First-principles data

Formula & Theory & Remark & Result \\
\hline
Pb3O4(110) contacted by AlB2-type YSi2(11-20) & r2SCAN+rVV10 with HSE06 band edges & this method failed a lab check: a barrier's change between two metals on one substrate & electron barrier 0.52 eV; hole barrier 1.22 eV \\
P6/mmm AlB2(0001) on R-3c Ga2O3(0001) & r2SCAN+rVV10 with HSE06 band edges & this method failed a lab check: a barrier's change between two metals on one substrate & electron barrier 0.05 eV; hole barrier 4.59 eV \\
SrO(100) contacted by Hf5Te4(110) & r2SCAN+rVV10 with HSE06 band edges & this method failed a lab check: a barrier's change between two metals on one substrate & electron barrier -0.05 eV; hole barrier 4.82 eV \\
interface between Fe2P and ZnO(0001) & r2SCAN with HSE06 band edges & this method failed its lab check & electron barrier 0.26 eV; hole barrier 2.23 eV \\
BP(100) contacted by PdSb2(100) & r2SCAN+rVV10 with HSE06 band edges & this method failed a lab check: a barrier's change between two metals on one substrate & electron barrier 1.32 eV; hole barrier 0.63 eV \\
a-Ho0.7Ta0.3O1.8/4H-SiC gate stack & r2SCAN with hybrid band edges & a learned potential made the glass; this method failed a lab check: barrier for electrons; 4f levels left out & electron barrier 0.417 eV \\
SrZrN2(10-14) contacted by Cr2AlC(0001) & r2SCAN+rVV10 with HSE06 band edges & this method failed a lab check: a barrier's change between two metals on one substrate & electron barrier -0.27 eV; hole barrier 1.42 eV \\
interface between Hf3Rh5 and GaSb(001) & r2SCAN with HSE06 band edges & this method failed its lab check & electron barrier 0.34 eV; hole barrier 0.19 eV \\